Simulation summary

Compound; Symmetry; Case; Method; Result
ordered Mg₀.₆Zn₀.₄Se₀.₄Te₀.₆; R3m; (101̄0) plane strained biaxially by +3%; r2SCAN meta-GGA; lowest ω_opt(Γ) (< 0 if imaginary) 29.28 1/cm
Nb2CN; P3m1; -; PBEsol+DMFT; "long-time d-shell moment in the paramagnet (maximum over sites) 0.090 μ_B; largest equal-time local magnetic moment of any d shell 1.647 μ_B; quasiparticle mass renormalization 1.088"